DFT results

Calculations on gamma-indium monoselenide [R3m] (-3% biaxial strain in the (0001) plane, other dimensions held) with r2SCAN+D3(BJ) yield an E_strained − E_unstrained of 16.96 meV atom⁻¹ and an average in-plane stress (tensile positive) of -3.229 GPa.
With rVV10, we obtain for S4SnTi [P3m1] (-2% biaxial strain in the (0001) plane) an E_strained − E_unstrained of 8.617 meV atom⁻¹ and an average in-plane stress (tensile positive) of -3.258 GPa.